Computed values

MACE-MPA-0 (machine-learned potential) run on Nb7Rh in R-3m, No. 166, neutral rhodium on the niobium site (site 1 of 3), 32-atom cell, Nb-rich finished: E_form = 0.61 eV
WC run on BCo2LaP in I4mm, No. 107 finished: D(E) averaged from about 0.4 eV below to about 0.4 eV above EF = 0.634 states/eV per atom
r²SCAN+rVV10 run on Sr2LaO3 in C2/m finished: D(E) averaged from about 0.4 eV below to about 0.4 eV above EF = 0.261 states/eV per atom
r²SCAN+rVV10 run on S5SeZr3 in P1, No. 1, iodine on the selenium site, 1 in 4 (remark: doubtful) finished: substitution energy E_sub = 0.19 eV
DFT-r2SCAN run on Br6CoCs2Sc in P-3m1, No. 164 finished: E_f = -1.84 eV per atom
DFT-PBEsol run on (100)-oriented CuNb6Ni surface in I4/mmm, No. 139, 9.3 Å film finished: electron work function = 4.49 eV
DFT-HSE06 run on (100)-oriented SnTiZr surface in I4/mmm, No. 139, 7.9 Å film finished: D(E) averaged from about 0.2 eV below to about 0.2 eV above EF = 0.609 states/eV per atom, spin polarization P close to the Fermi level = 4.94 %
DFT-r2SCAN run on B2BaRh2 in I4/mmm, No. 139, neutral barium monovacancy, 25-atom cell finished: mean outward displacement of first-shell atoms from the defect site = -0.018 angstrom, maximum displacement of a host atom from its unrelaxed position = 0.289 angstrom
HSEsol run on AlB4Ga3N8 in P3m1, No. 156 finished: calculated width of the largest electronic gap close to EF = 4.522 eV, calculated HOMO-LUMO gap = 4.522 eV
PET-MAD-S 1.6 (machine-learned potential) run on Cd3S3Se2Zn2 in Imm2, No. 44 finished: volume = 24.2 Å3/atom
SevenNet-l3i5 (machine-learned potential) run on Hf3S7Se3Sn2 in P3m1, No. 156, arsenic on the selenium site (site 3 of 3), 1 in 9 (remark: doubtful: it includes the strain energy of another functional's geometry) finished: substitution energy E_sub = 0.94 eV
HISS run on Sc2CrF8 in C2/m, (110) surface, 10.2 Å film finished: ionization potential = 8.29 eV
HSE06+D3(BJ) run on CaSb2O4 in C2/m, sheet, 2 layers finished: calculated direct gap Eg,dir = 4.085 eV, hole effective mass (harmonic mean over directions) = 1.190 m_0
DFT-PBEsol run on CrRh2Sn in P4/mmm, No. 123, platinum on the rhodium site, 1 in 16 finished: substitution energy E_sub = -0.05 eV
DFT-HSE06 run on BaIrO5 in P-1, No. 2, nickel on the iridium site, 1 in 4 (remark: doubtful: it includes the strain energy of another functional's geometry) finished: substitution energy E_sub = 1.77 eV
DFT-PBEsol run on TlNbOF4 in C2, (100) surface, 13.9 Å film finished: calculated band-gap energy = 3.78 eV
DFT-PBEsol run on MnFeAs in P-62m, (10-10) surface, 10.7 Å film finished: E_surf = 1.89 J/m²
BLYP run on InAl2BP4 in R3m, neutral B vacancy, 32-atom cell, from the pure elements (remark: doubtful: it includes the strain energy of another functional's geometry) finished: E_form = 1.03 eV
PBEsol+U run on zinc peroxide (ZnO2) in Pa-3, No. 205, (110)-oriented surface, 8.6 Å film (remark: doubtful: it includes the strain energy of another functional's geometry) finished: E_surf = 1.47 J/m²
BEEF-vdW run on Au3La3Mg2Sn in Amm2, No. 38, silver on the magnesium site, 1 in 8 (remark: doubtful: it includes the strain energy of another functional's geometry) finished: substitution energy E_sub = 0.35 eV
HSEsol run on (100)-oriented CdTe3Zn2 surface in Cmc21, No. 36, 19.7 Å film finished: ionization potential = 5.78 eV
HSEsol+SOC run on MgCuAs, (11-20) film, about 8 Å thick (on the ordered crystal's own axes) (remark: doubtful: this k-mesh is coarse for a metal) finished: electron affinity (EA) = 4.03 eV
DFT-HSE06 run on C5Ta2W3 in P-6m2, No. 187, neutral carbon monovacancy (next to 6 Ta), 40-atom cell, from the pure elements (remark: doubtful: it includes the strain energy of another functional's geometry) finished: E_form = 0.82 eV
DFT-PBEsol run on Ba3CaMg4 in P4/mmm, No. 123, manganese on the magnesium site (9-fold site), 1 in 16 finished: substitution energy E_sub = 1.82 eV
HISS run on GeIrTi in Pnma, No. 62, neutral titanium monovacancy, 24-atom cell finished: D(E) averaged from about 0.4 eV below to about 0.4 eV above EF = 0.302 states/eV per atom
DFT-PBEsol run on CdF6LiRb2 in Fm-3m, No. 225 finished: Voigt–Reuss–Hill shear modulus = 19.27 GPa, Young's modulus (Voigt–Reuss–Hill average) = 50.38 GPa, single-crystal elastic constant C11 = 64.17 GPa, single-crystal elastic constant C12 = 33.18 GPa, single-crystal elastic constant C44 = 22.29 GPa, Poisson's ratio (Voigt–Reuss–Hill average) = 0.307
DFT-r2SCAN run on tantalum carbosulfide (Ta2CS2), vanadium on the tantalum site in a sheet, 1 in 14 finished: substitution energy E_sub = 0.58 eV
DFT-PBEsol run on Ag2La5Sb in I4/mcm, No. 140, neutral lanthanum monovacancy (12-fold site), 32-atom cell finished: D(E) averaged from about 0.4 eV below to about 0.4 eV above EF = 1.237 states/eV per atom
optB86b-vdW run on AsBi2Hf4P in P-3m1, No. 164, neutral hafnium monovacancy (next to 3 P), 32-atom cell, from the pure elements (remark: doubtful: it includes the strain energy of another functional's geometry) finished: E_form = 2.57 eV
TASK run on FrHgLiSe2 in I-4m2, No. 119 finished: CBM effective mass = 0.22 m_0
r²SCAN+SOC run on Cu5Pt in Cm, No. 8, neutral copper on the platinum site, 36-atom cell finished: D(E) averaged from about 0.4 eV below to about 0.4 eV above EF = 0.354 states/eV per atom
DFT-PBEsol run on As2EuRu2, thin (101)-oriented layer, about 8 Å thick, with Si for the outermost As finished: electron work function = 4.69 eV